Calculated properties

Formula, System, Method, Remark, Result
pristine NiAl (110) facet, "surface Ni atom (bonded to 6 Al and 3 Ni, and to O of the adsorbate; 0.2 Å below the adsorbate-free surface's top heavy atom) beside intact adsorbed SO2, adsorbed at an areal density of 1.08/nm²", RPBE ΔSCF on r2SCAN+rVV10 geometries, "its lab check passed, but had no case like this", "Ni 2p3/2 core-level binding energy (CLBE, Fermi-level reference, aligned to one measured peak) 852.28 eV; Ni 2p3/2 chemical shift referenced to the substrate's own Ni 2p3/2 line -0.59 eV"
"clean NiSi(010) (Pnma setting, b the shortest axis)", "surface Ni atom (bonded to 4 Si, and to Cl of the adsorbate; 0.2 Å above the adsorbate-free surface's top heavy atom) beside intact adsorbed AlCl3, adsorbed at an areal density of 0.89/nm²", r2SCAN ΔSCF on r2SCAN+rVV10 geometries, "its lab check passed, but had no case like this; the thin slab distorts; the surface is metastable, as it has a lower form; its calibration, in a metal, may not carry over", "Ni 2p3/2 core-level binding energy (CLBE, Fermi-level reference, aligned to one measured peak) 852.90 eV"